{"formula": "ordered Bi₂S₁.₅Te₁.₅", "sg": "Cm", "case": "isolated sheet, layer count 2", "xc": "HSEsol", "remark": "doubtful", "ionization potential [eV]": 5.06}
{"formula": "Sc2O3", "sg": "R-3c", "case": "(0001) surface, 9.4 Å film", "xc": "PBE", "ionization potential [eV]": 8.02}
{"formula": "indium aluminum nitride (In₂AlN₃)", "sg": "Cmc2₁", "case": "(100) surface, 15.4 Å thick film", "xc": "PBE", "ionization potential [eV]": 5.17}
{"formula": "zinc blende GaSb (110) surface", "case": "11.0 Å thick film", "xc": "r2SCAN+D4", "ionization potential [eV]": 4.68, "experimental value": "ionisation energy 4.79 eV (single crystal, (110) face, 1x1 surface)"}
{"formula": "ordered Mg₀.₅Cd₀.₅Cl₂", "sg": "C2/m", "case": "isolated sheet, number of layers: 1", "xc": "PBEsol+D3(BJ)", "ionization potential [eV]": 7.91}
{"formula": "KO3Cl phase II", "sg": "R3m", "case": "(11-20) surface, 11.4 Å film", "xc": "r2SCAN", "ionization potential [eV]": 6.70}
{"formula": "copper chloride (CuCl)", "case": "slab cut parallel to the (110) plane, ca. 9 Å thick, outermost chlorine exchanged for iodine", "xc": "PBEsol", "ionization potential [eV]": 4.59}
{"formula": "Ca₂SbCl (11-20) surface", "sg": "P3m1", "case": "4.6 Å thick film", "xc": "HSE06@PBE", "ionization potential [eV]": 4.49}
{"formula": "rhombohedral NbNaO₃ (11-20) surface", "sg": "R3c", "case": "5.5 Å thick film", "xc": "r2SCAN", "ionization potential [eV]": 6.07}
{"formula": "In4Se3S", "case": "Cd substituting for In (site 4 of 4) in a sheet, 6.25% Cd", "xc": "HSE06@PBE", "ionization potential [eV]": 6.29}
{"formula": "MgZn2S2Se", "sg": "I-4m2", "case": "(100) surface, 6.0 Å film", "xc": "PBE", "ionization potential [eV]": 5.76}
{"formula": "ordered Cs₀.₅Rb₀.₅AuSe", "case": "slab cut parallel to the (010) plane, roughly 11 angstroms thick, using the ordered phase's crystallographic axes, outermost rubidium atoms replaced by silver", "xc": "PBE", "ionization potential [eV]": 4.57}